Calculated properties

* C28H20N2O2S2 (P21/c), at 0.5 GPa: rVV10 lowest optical-branch frequency at the BZ center (negative for an imaginary mode) 31.41 1/cm
* Hf2NbWC4 (C2/m): SevenNet-0 (machine-learned potential) lowest optical-branch frequency at the BZ center (negative for an imaginary mode) 72.64 1/cm
* BaCu2O3 (Cmmm), +1% biaxial strain in the (001) plane, other dimensions held: DFT-r2SCAN mean nearest-neighbour (NN) spacing 2.043 angstrom, shortest bond length from Ba to its first coordination sphere 2.796 angstrom, longest Ba–neighbour distance in the first coordination sphere 2.824 angstrom
* CuPdAu2In (P3m1): DFT-PBEsol density ρ 12.75 g/cm3, mean nearest-neighbour (NN) spacing 2.650 angstrom, cell parameter a 4.270 angstrom, c-axis length 5.597 angstrom, mean bond length between the Cu site and its 6 nearest neighbours 2.581 angstrom
* SrSi4O9 (C2): HISS mean atomic volume 10.8 Å³ per atom
* Zn3Ge (P63/mmc): DFT-r2SCAN mean atomic volume 16.0 Å³ per atom
* Y3PdNiCuSi3 (P-6), +1.2% biaxial strain in the (0001) plane: DFT-r2SCAN N(E) within ~0.2 eV of E_F 0.288 states/eV per atom, elastic strain energy 2.331 meV per atom, mean in-plane stress (negative in compression) 1.804 GPa
* TaW3Cu2 (Cmmm): DFT-r2SCAN K_0 233 GPa
* C5H13Cl3N2Zn (P21), at 4 GPa: HSE06+D3 computed electronic band gap 6.96 eV
* TiVO3 (Pm-3m): PET-OMat-S (machine-learned potential) (remark: not the ground state) G_VRH 48.10 GPa, E_Hill 133.5 GPa, elastic constant C11 258.8 GPa, elastic constant C12 159.5 GPa, elastic constant C13 175.1 GPa, elastic constant C33 240.8 GPa
* Zr3TaSe8 (R-3m): TM (remark: doubtful: it includes the strain energy of another functional's geometry) formation energy -1.22 eV per atom
* MgLu2SiSe6 (R-3): SevenNet-l3i5 (machine-learned potential) (remark: without LO-TO splitting) highest phonon wavenumber at q = 0 (without LO–TO splitting) 276 1/cm